First-principles data

1. H interstitial near the interface of SiO2 on Si(001) at +1.5% biaxial strain, 1.2 Å into the amorphous SiO2 from interface 1, bonded to 1 Si at charge +1, bonded to 1 H at charge -1: HISS (remark: one site in one model; one charge is only metastable; includes a wider rearrangement of the stack; its rebonding leaves an atom further out short of a bond; the H stays a proton, with its electrons on the stack's own atoms; the same calculation in HSE06 missed its lab check) Fermi energy relative to the Si VBM at which charge states +1 and 0 are equally stable 1.49 eV
2. Si vacancy–H complex near the HfSiO4/Si(001) interface, 3.1 Å into the Si from interface 1, the upper (001) face of Si against HfSiO4: r²SCAN (remark: one site in one model; one charge is only metastable; the defect moves or rebonds away from this site; its rebonding leaves an atom further out short of a bond; its depth differs with its charge; the same calculation in HSE06 missed its lab check) Fermi energy relative to the Si VBM at which charge states +2 and +1 are equally stable -0.76 eV
3. V_O–H complex near the Si(001)/HfO2 interface, 6.5 Å into the amorphous HfO2 from interface 1, the upper (001) face of Si against HfO2: TASK (remark: one site in one model; a metastable level in HSE06; the passivant doesn't stay bonded at the defect; an unsure charge correction; its depth differs with its charge; the same calculation in HSE06 missed its lab check) Fermi energy relative to the Si VBM at which charge states +3 and +2 are equally stable 0.62 eV